DFT results

| Formula | Space group | System | Functional | Remark | Result |
|---|---|---|---|---|---|
| AgSbAsF₁₂ | P1 | - | DFT-LDA | doubtful: it includes the strain energy of another functional's geometry | heat of formation -2.13 eV atom⁻¹ |
| InAl₄PAs₄ | R3m | - | SevenNet-l3i5 (machine-learned potential) | - | C44 25.48 GPa; Poisson's ratio (Voigt–Reuss–Hill average) 0.294; H_V (empirical estimate) 4.506 GPa; isotropic aggregate V_P 5.184 km s⁻¹; polycrystalline transverse sound velocity 2.798 km s⁻¹; Debye characteristic temperature from elastic data 321.8 K |
| NiAuIn | Imma | - | GGA-PBEsol | without LO-TO splitting | highest-frequency Γ mode without LO–TO splitting 254 cm^-1 |
| NaH₂I | Pmmn | - | HLE16 | - | orientationally averaged electronic relative permittivity ε_r,∞ 2.022; long-wavelength index of refraction (isotropic average) 1.422 |
| YNi₂Si₂ | I4/mmm | +1% biaxial strain parallel to (110) | HSE06 hybrid DFT | - | calculated bandgap 0.00 eV |
| MgCd₂S₂Te | P3m1 | at 1.5 GPa | HSE06 hybrid DFT | - | volume strain ε_V -2.817 % |
| Mn₂B₂Si | Cmmm | -1.6% biaxial strain parallel to (001) | HSE06 hybrid DFT | without LO-TO splitting | highest-frequency Γ mode without LO–TO splitting 1011 cm^-1 |
| In₂Ga₃P₄Sb | R3m | - | GGA-PBEsol | - | B_0 67 GPa |
| Mg₆TlGaN | F4̄3m | - | r2SCAN meta-GGA | - | heat of formation -0.28 eV atom⁻¹ |
| MgHgO₂ | C2/c | - | GGA-PBEsol | - | heat of formation -1.55 eV atom⁻¹ |
| SrCaZr₂N₄ | P4mm | - | r2SCAN meta-GGA | - | hole conductivity effective mass (directional harmonic mean) 0.619 mₑ |
| Mo₃SnS₇Se | P3m1 | - | BEEF-vdW | - | heat of formation -0.60 eV atom⁻¹ |
| Au₃Ag | Pmm2 | - | EAM (force field) | - | average volume per atom 16.9 Å3/atom |
| Mg₂CdZn₂Se₅ | I4̄m2 | - | DFT-LDA | - | average volume per atom 24.5 Å3/atom |
| Ti₂RuMoN₄ | P6̄m2 | - | HSE12+SOC | - | electronic DOS in a window of about ±0.2 eV centered on the Fermi energy 0.388 states/eV per atom |
| Ti₂SnS₅Se | P3m1 | - | rVV10 | - | lowest optical-branch frequency at the BZ center (negative for an imaginary mode) 23.51 cm^-1 |